{"formula": "GaAl2N3", "sg": "No. 157", "case": "neutral V_Al defect (site 2 of 2), relative to the pure elements, supercell of 36 atoms", "xc": "HSE06 hybrid DFT", "remark": "doubtful: it includes the strain energy of another functional's geometry", "defect formation energy [eV]": 9.78}
{"formula": "YTaO4", "sg": "Pmn21", "case": "neutral Y-on-Ta antisite, 24-atom cell, from the pure elements", "xc": "r2SCAN meta-GGA", "defect formation energy [eV]": 1.94}
{"formula": "AlSeAt", "sg": "No. 12", "case": "neutral Al_Se defect, relative to the pure elements, supercell of 36 atoms", "xc": "r2SCAN+D3(BJ)", "remark": "doubtful: it includes the strain energy of another functional's geometry", "defect formation energy [eV]": 4.48}
{"formula": "HfPd9Bi2", "sg": "P4/mmm", "case": "neutral Bi interstitial, 24-atom cell, from the pure elements", "xc": "optB88-vdW", "remark": "doubtful: it includes the strain energy of another functional's geometry", "defect formation energy [eV]": 4.64}
{"formula": "LaRuIn5", "sg": "No. 123", "case": "neutral La_In defect (11-fold site), relative to the pure elements, supercell of 28 atoms", "xc": "r2SCAN+SOC", "defect formation energy [eV]": -0.01}
{"formula": "Al5Sb3Te3", "sg": "No. 25", "case": "neutral V_Sb defect (site 2 of 2), relative to the pure elements, supercell of 44 atoms", "xc": "r2SCAN meta-GGA", "defect formation energy [eV]": 3.87}
{"formula": "Sr8AuAs5", "sg": "No. 82", "case": "neutral As_i defect, relative to the pure elements, supercell of 28 atoms", "xc": "DFT (PBEsol)", "defect formation energy [eV]": 0.09}
{"formula": "Bi3O4Br", "sg": "No. 123", "case": "neutral V_Br defect, relative to the pure elements, supercell of 32 atoms", "xc": "MACE-MPA-0+D3(BJ) (machine-learned potential)", "defect formation energy [eV]": 2.77}
{"formula": "YSc5InN7", "sg": "No. 160", "case": "neutral Y_Sc defect (site 2 of 5), relative to the pure elements, supercell of 42 atoms", "xc": "DFT (PBEsol)", "defect formation energy [eV]": 0.75}
{"formula": "Hf3RhCo2Al3", "sg": "P31m", "case": "neutral Al vacancy, 27-atom cell, from the pure elements", "xc": "AM05", "remark": "doubtful: it includes the strain energy of another functional's geometry", "defect formation energy [eV]": 2.64}
{"formula": "La2BiFeO6", "sg": "No. 146", "case": "neutral Bi_La defect (site 2 of 2), relative to the pure elements, supercell of 30 atoms", "xc": "r2SCAN meta-GGA", "defect formation energy [eV]": 5.95}
{"formula": "Ca2Pt3PdAl4", "sg": "No. 115", "case": "neutral Al_Pd defect, relative to the pure elements, supercell of 40 atoms", "xc": "r2SCAN meta-GGA", "defect formation energy [eV]": 1.45}